DFT results

1. F on O's site in amorphous In-Zn oxide (In:Zn = 2:1), at an O site originally bonded to In at 2.10 Å, In at 2.18 Å, In at 2.26 Å, In at 2.26 Å, Fermi level at the conduction band minimum, against ½F2 and ½O2: DFT (r2SCAN) (remark: a learned potential made the glass; not checked against measurements; one site in one model) formation energy in charge state +1 -1.76 eV
2. [Ru(cyclo-CH2CHCHCHCHCH)(C6H6)] adsorbed on the (0001) surface of ruthenium: optB88-vdW//rev-vdW-DF2 (remark: the same calculation in rev-vdW-DF2 missed its lab check) E_form (ref. Ru(s), CH4(g), H2(g)) 10.32 eV
3. substitutional nitrogen impurity (N_O) in amorphous In-Ga-Zn-O of composition In:Ga:Zn = 3:2:1, relative to half a molecule each of N2 and O2, electron chemical potential at the CBM, O site with original nearest neighbours Ga at 1.86, 1.95 Å and In at 2.15 Å: hybrid DFT (HSE06) (remark: a learned potential made the glass; not checked against measurements, and a related check on crystals missed; one site in one model) formation energy in charge state +1 5.08 eV, formation energy in charge state -1 3.84 eV
4. MoH(CO)3* on Mo(110): optB88-vdW//rev-vdW-DF2 (remark: the same calculation in rev-vdW-DF2 missed its lab check) energy of formation from Mo(s), CH4(g), H2O(g) and H2(g) 2.12 eV
5. interstitial molecular O2 in amorphous indium zinc oxide (In:Zn = 1:5), relative to O2 in the gas phase, Fermi level at the CBM, averaged over positions next to voids: HSE06 (relaxed in HSE06) (remark: a learned potential made the glass; not checked against measurements, and a related check on crystals missed; without dispersion; the sites that gave a value needn't be typical) formation energy in charge state 0 1.52 eV
6. Cu(CF3C(O)CC(CF3)O)(hfac) adsorbed on Al-terminated θ-CuAl2(001), hfac: hexafluoroacetylacetonate: optB88-vdW//rev-vdW-DF2 (remark: the same calculation in rev-vdW-DF2 missed its lab check) reaction energy of formation from solid copper and the gases H2O, CH4, HF and H2 14.10 eV
7. near-interface hydrogen interstitial in SiO2/4H-SiC(1-100), 2.3 Å into the amorphous SiO2 from interface 1, bonded to 1 O at charge +1, bonded to 1 O at charge -1, Fermi level at the VBM of 4H-SiC, against H2 molecules: HISS (remark: one site in one model; probably a metastable form; the H stays a proton, with its electrons on the stack's own atoms; not checked against measurements) defect formation energy in charge state 0 0.46 eV, defect formation energy in charge state -1 2.36 eV
8. oxygen vacancy near the a-HfO2/a-InGaZnO4 interface, 0.8 Å into the amorphous HfO2 from interface 1, at a site bonded to 1 Ga + 2 Hf + 1 Zn, Fermi level at the VBM of amorphous InGaZnO4, against O2 molecules: HISS (remark: one site in one model; includes a wider rearrangement of the stack; not converged with the cell's size; not checked against measurements) defect formation energy in charge state +1 0.10 eV, defect formation energy in charge state 0 4.13 eV
9. CH3N(C)CH2CH2N(CH2)CH3 adsorbed on the Al/Ni-terminated NiAl(110) surface: rev-vdW-DF2 (remark: this method missed its lab check) formation energy w.r.t. CH4(g) + NH3(g) + H2(g) 6.60 eV
10. HCO on F-precovered Ir(111) (11.6 F/nm²), slab cell with a surface area of 1.03 nm²: RPBE//rev-vdW-DF2 (remark: the same calculation in rev-vdW-DF2 missed its lab check on clean surfaces) formation energy w.r.t. CH4(g) + H2O(g) + H2(g) 1.63 eV, shift in adsorption energy vs. the clean surface (positive if weaker) -0.15 eV
11. SiCl adsorbate on the Si termination of hexagonal MoSi2(10-11): r²SCAN+rVV10//rev-vdW-DF2 (remark: the same calculation in rev-vdW-DF2 missed its lab check) formation energy w.r.t. SiH4(g) + HCl(g) + H2(g) -1.77 eV
12. substitutional nitrogen impurity (N_O) in amorphous In-Ga-Zn-O of composition In:Ga:Zn = 10:1:1, Fermi level at the conduction band edge, reference states ½N2 and ½O2, oxygen site with original nearest neighbors Zn (2.03 Å) and In (2.13, 2.16, 2.37 Å): DFT (r2SCAN) (remark: a learned potential made the glass; not checked against measurements, and a related check on crystals missed; one site in one model) formation energy in charge state -1 4.11 eV